{"formula": "ordered Mg0.125Zn0.875Se", "sg": "#216", "case": "Rh_Zn, an ordered alloy, on the 4b site with 4 Se neighbours at a mean 2.47 Å, with the pure elements as reservoirs", "xc": "DFT-HSE06", "remark": "a hybrid suits this metal reservoir poorly; not checked against measurements", "formation energy with Fermi level in mid gap [eV]": 1.99, "most stable charge with Fermi level in mid gap [e]": 0.00, "formation energy with Fermi level at valence band top (charge +1) [eV]": 1.70, "formation energy with Fermi level at valence band top (charge 0) [eV]": 1.99, "formation energy with Fermi level at valence band top (charge -1) [eV]": 4.03}